Simulation summary

Task: estimate the RPBE result for La5Sn3 (#193) (remark: doubtful: it includes the strain energy of another functional's geometry).
Answer: energy of formation -0.7 eV/atom

Task: estimate the PBE result for MnGeS3 (#146) (remark: not the ground state).
Answer: energy of formation -0.3 eV/atom

Q: What does PET-MAD-S 1.6 (machine-learned potential) give for SnGe2N4 (#160)?
A: The energy of formation is 0.0 eV/atom.

Task: estimate the LDA result for TlAl2CAs (P4mm).
Answer: energy of formation 0.2 eV/atom

Task: estimate the LDA result for TaMo2 (#69) (remark: doubtful: it includes the strain energy of another functional's geometry).
Answer: energy of formation -0.1 eV/atom

Q: What does rev-vdW-DF2 give for ReB2-type RuB2 (P63/mmc) (remark: doubtful: it includes the strain energy of another functional's geometry)?
A: The energy of formation is -0.3 eV/atom.

Q: What does PBE give for Nd2Mn12P7 (#147)?
A: The energy of formation is -0.6 eV/atom.

Q: What does LDA give for Sn4C3Ge (#156) (remark: doubtful: it includes the strain energy of another functional's geometry)?
A: The energy of formation is 0.8 eV/atom.

Task: estimate the PBEsol result for Mg4IBr7 (Cm).
Answer: energy of formation -1.6 eV/atom

Task: estimate the PBE+D3(BJ) result for Y2S2Se (#164).
Answer: energy of formation -1.7 eV/atom

Task: estimate the RPBE result for Sr2SnNbO6 (#123) (remark: doubtful: it includes the strain energy of another functional's geometry).
Answer: energy of formation -2.3 eV/atom

Q: What does PBE+D3(BJ) give for TiSn2Te6 (#164)?
A: The energy of formation is -0.3 eV/atom.

Q: What does PBE give for TaWMo2As4 (#25)?
A: The energy of formation is -0.2 eV/atom.

Task: estimate the WC result for Sb2S2Te (#139) (remark: doubtful: it includes the strain energy of another functional's geometry).
Answer: energy of formation 0.0 eV/atom

Q: What does PET-OMat-S (machine-learned potential) give for ordered Hf0.25Ti0.75Si (#11)?
A: The energy of formation is -0.8 eV/atom.

Task: estimate the PET-OMat-S (machine-learned potential) result for TaCu (#166).
Answer: energy of formation 0.3 eV/atom